Calculated properties

Compound; Symmetry; System; Theory; Remark; Result
Ca2RuRh3Si4; P-4m2; -; hybrid DFT (HSE06); -; average DOS within approximately ±0.4 eV of the Fermi level 0.291 states/eV per atom
Ca4FeMn2C5; C2/m; -; DFT (r2SCAN); -; net spin moment 0.66 μ_B/atom
MgHgZn2Se4; I-4; -; DFT (LDA); -; volume 24.2 A^3/atom
CaScCu2Ge2; P-3m1; (11-20)-oriented surface, slab thickness = 4.2 Å; MACE-MPA-0 (machine-learned potential); -; specific surface energy 1.06 J m-2
Ni2CuAl4; R-3m; (11-20) surface, 6.1 Å film; optB88-vdW; -; WF 4.57 eV
Bi3SbGa2Te9; Cm; two-dimensional (2D) nanosheet, 1L nanosheet; HSE03; doubtful; electron affinity χ 4.54 eV
CaScGa; P4/nmm; -; HISS; doubtful: the average over energy may be far from the value at the Fermi level itself, and can even change the other way; average DOS within approximately ±0.4 eV of the Fermi level 0.327 states/eV per atom
MgS2; Pa-3; (110)-oriented surface, slab thickness = 8.6 Å; TPSS; -; IP 5.35 eV
Ca2Zn3GaGe4; C222; -; HISS; -; average DOS within approximately ±0.4 eV of the Fermi level 0.159 states/eV per atom
Hf5Bi4; I4/m; neutral native Bi interstitial, 27-site supercell, μ_Bi at the Bi-rich limit; MACE-MPA-0 (machine-learned potential); -; E_form 2.64 eV
Ta2NbSiC4; P3m1; (11-20)-oriented surface, slab thickness = 6.6 Å; DFT (r2SCAN); -; theoretical band gap 0.00 eV
Ti12PtIn3; P4/mmm; neutral In vacancy (site 2 of 2), 32-atom simulation cell, with respect to the elemental phases; SevenNet-0 (machine-learned potential); -; E_form 2.63 eV
Hf2CBi; P6_3/mmc; -; DFT (r2SCAN); -; average DOS within approximately ±0.2 eV of the Fermi level 0.415 states/eV per atom
ordered Al0.75Ga0.25Sb; P-43m; -; PET-MAD-S 1.6 (machine-learned potential); -; volume 29.4 A^3/atom
CoPd5Cu6Sn4; Fmmm; -; PET-OMat-S (machine-learned potential); -; heat of formation -0.21 eV per atom
Hf2Co4Ga3; C2/m; (110)-oriented surface, slab thickness = 11.1 Å; DFT (r2SCAN); doubtful; WF 3.57 eV